Within G₀W₀@r²SCAN (with r²SCAN's spin-orbit coupling added), Rb<sub>2</sub>BiF<sub>5</sub> (space group P4mm) is found to have a calculated E<sub>g</sub>^dir (G0W0+SOC) of 7.32 eV and a calculated energy difference between the lowest direct and fundamental quasiparticle gaps (G₀W₀ including spin–orbit coupling) of 0.13 eV.
CsGaSbBr7 (space group Cmc21) was studied in G₀W₀@r²SCAN (with r²SCAN's spin-orbit coupling added), where its calculated E<sub>g</sub>^dir (G0W0+SOC) equals 4.82 eV and its calculated energy difference between the lowest direct and fundamental quasiparticle gaps (G₀W₀ including spin–orbit coupling) equals 0.18 eV.
Tl<sub>3</sub>InCl<sub>4</sub> (space group R-3m) was studied in G₀W₀@r²SCAN (with r²SCAN's spin-orbit coupling added), where its calculated E<sub>g</sub>^dir (G0W0+SOC) equals 3.05 eV and its calculated energy difference between the lowest direct and fundamental quasiparticle gaps (G₀W₀ including spin–orbit coupling) equals 0.19 eV.
Within G₀W₀@r²SCAN (with r²SCAN's spin-orbit coupling added), Sn<sub>3</sub>PF<sub>3</sub> (space group R3c) is found to have a calculated E<sub>g</sub>^dir (G0W0+SOC) of 2.30 eV and a calculated energy difference between the lowest direct and fundamental quasiparticle gaps (G₀W₀ including spin–orbit coupling) of 0.29 eV.